{"formula": "As1 Si2 Sr5", "sg": "No. 140", "case": "neutral Sr vacancy (V_Sr) (8-fold site), supercell size: 32 atoms, reference: pure elements", "xc": "PET-MAD-S 1.6 (machine-learned potential)", "formation energy [eV]": 1.09}
{"formula": "HfCu4Zn", "sg": "F-43m", "case": "neutral Hf-on-Cu antisite, 24-atom cell, from the pure elements", "xc": "PBEsol", "formation energy [eV]": 2.30}
{"formula": "ordered Ba0.5Sr0.5Zn", "sg": "No. 123", "case": "neutral Sr on the Ba site (Sr_Ba), supercell size: 32 atoms, reference: pure elements", "xc": "HSE06", "remark": "doubtful: it includes the strain energy of another functional's geometry", "formation energy [eV]": -0.02}
{"formula": "InAlPSb", "sg": "P21/m", "case": "neutral Al vacancy, 32-atom cell, from the pure elements", "xc": "r2SCAN", "formation energy [eV]": 1.58}
{"formula": "Hf8C3N3", "sg": "P-1", "case": "neutral C vacancy (site 1 of 2), 28-atom cell, from the pure elements", "xc": "MS1", "remark": "doubtful: it includes the strain energy of another functional's geometry", "formation energy [eV]": 1.64}
{"formula": "B1 Ca1 Pt3", "sg": "No. 162", "case": "neutral Ca vacancy (V_Ca) (14-fold site), supercell size: 30 atoms, reference: pure elements", "xc": "PET-OMat-S (machine-learned potential)", "formation energy [eV]": 1.73}
{"formula": "Cu1 Ir3", "sg": "No. 12", "case": "neutral C at an interstitial site (C_i), supercell of 36 atoms, under iridium-rich conditions", "xc": "r2SCAN", "remark": "doubtful", "formation energy [eV]": 1.80}
{"formula": "ordered Mg0.5Cd0.25Zn0.25O", "sg": "No. 6", "case": "neutral O vacancy (V_O) (site 1 of 8), supercell size: 64 atoms, reference: pure elements", "xc": "MACE-MPA-0+D3(BJ) (machine-learned potential)", "formation energy [eV]": 3.34}
{"formula": "Lu5 O1 Si3", "sg": "No. 69", "case": "neutral Lu vacancy (V_Lu) (17-fold site), supercell size: 36 atoms, reference: pure elements", "xc": "PBEsol", "formation energy [eV]": 2.64}
{"formula": "Br4 O1 Rb1 V1", "sg": "No. 5", "case": "neutral Br interstitial (Br_i), supercell size: 28 atoms, reference: pure elements", "xc": "HSE06+D3(BJ)", "remark": "doubtful: it includes the strain energy of another functional's geometry", "formation energy [eV]": 0.10}
{"formula": "Ca2IrSn8", "sg": "P4/mmm", "case": "neutral Sn vacancy (site 2 of 3), 33-atom cell, from the pure elements", "xc": "PET-OMat-S (machine-learned potential)", "formation energy [eV]": 0.54}
{"formula": "Mo2S3Se", "sg": "R3m", "case": "neutral Mo vacancy (site 1 of 4), 36-atom cell, from the pure elements", "xc": "HSE06+D3(BJ)", "remark": "doubtful: it includes the strain energy of another functional's geometry", "formation energy [eV]": 7.15}
{"formula": "Hf2RhAu3", "sg": "P4mm", "case": "neutral Au vacancy (next to 1 Au, 5 Hf and 4 Rh), 24-atom cell, from the pure elements", "xc": "optB88-vdW", "remark": "doubtful: it includes the strain energy of another functional's geometry", "formation energy [eV]": 1.81}
{"formula": "C3 Hf6 N5 Zr2", "sg": "No. 8", "case": "neutral Zr on the Hf site (Zr_Hf) (site 1 of 6), supercell size: 48 atoms, reference: pure elements", "xc": "HSE06", "remark": "doubtful: it includes the strain energy of another functional's geometry", "formation energy [eV]": -0.23}
{"formula": "K2 Pd1 S2", "sg": "No. 36", "case": "neutral S vacancy (V_S) (site 1 of 2), supercell size: 30 atoms, reference: pure elements", "xc": "LDA", "remark": "doubtful: it includes the strain energy of another functional's geometry", "formation energy [eV]": 2.86}
{"formula": "As1 Cu1 O4", "sg": "No. 82", "case": "neutral H at an interstitial site (H_i), supercell size: 24 atoms, reference: pure elements", "xc": "PBEsol", "formation energy [eV]": -1.61}